First-principles data

formula & symmetry & theory & result \\
\hline
Tl2Pb2O3 & C2/c & r2SCAN & occupation n_6p per Pb atom 1.2; band center ε_6p − E$_{VBM}$ of occupied Pb states -2.61 eV; occupation n_2p per O atom 4.9; band center ε_2p − E$_{VBM}$ of occupied O states -2.28 eV \\
Pd$_{2}$Au$_{3}$Sn$_{8}$ & No. 10 & r2SCAN & occupation n_5p per Sn atom 2.5; E$_{F}$-referenced center of mass of the occupied Sn 5p partial DOS -3.01 eV \\
Hf$_{2}$ZrNiPd$_{3}$As$_{4}$ & No. 6 & r2SCAN & occupation n_5d per Hf atom 3.0; E$_{F}$-referenced center of mass of the occupied Hf 5d partial DOS -3.19 eV; occupation n_4d per Zr atom 3.1; E$_{F}$-referenced center of mass of the occupied Zr 4d partial DOS -3.01 eV; occupation n_3d per Ni atom 8.9; E$_{F}$-referenced center of mass of the occupied Ni 3d partial DOS -2.02 eV \\
TlPb2Cl5 & P21/c & r²SCAN+rVV10 & occupation n_6s per Tl atom 2.0; band center ε_6s − E$_{VBM}$ of occupied Tl states -2.93 eV; occupation n_6p per Tl atom 0.8; occupation n_6s per Pb atom 2.0; band center ε_6s − E$_{VBM}$ of occupied Pb states -5.92 eV; occupation n_6p per Pb atom 1.2 \\
MgPt6Zn & P4/mmm & r2SCAN & occupation n_5d per Pt atom 9.1; E$_{F}$-referenced center of mass of the occupied Pt 5d partial DOS -3.34 eV; occupation n_3d per Zn atom 10; E$_{F}$-referenced center of mass of the occupied Zn 3d partial DOS -7.15 eV \\
RbLiIn$_{2}$I$_{8}$ & No. 147 & r²SCAN+rVV10 & occupation n_4p per Rb atom 6.0; band center ε_4p − E$_{VBM}$ of occupied Rb states -10.25 eV; occupation n_5s per In atom 1.0; band center ε_5s − E$_{VBM}$ of occupied In states -5.67 eV; occupation n_5p per In atom 1.6; occupation n_5p per I atom 5.3 \\
Na$_{3}$NdSm$_{2}$S$_{6}$ & No. 12 & r2SCAN & occupation n_5d per Nd atom 1.8; occupation n_5d per Sm atom 1.8; occupation n_3p per S atom 4.9; band center ε_3p − E$_{VBM}$ of occupied S states -1.35 eV \\
TiNb$_{2}$Mo & No. 123 & r2SCAN & occupation n_3d per Ti atom 2.8; E$_{F}$-referenced center of mass of the occupied Ti 3d partial DOS -1.16 eV; occupation n_4d per Nb atom 4.3; E$_{F}$-referenced center of mass of the occupied Nb 4d partial DOS -1.81 eV; occupation n_4d per Mo atom 5.3; E$_{F}$-referenced center of mass of the occupied Mo 4d partial DOS -2.03 eV \\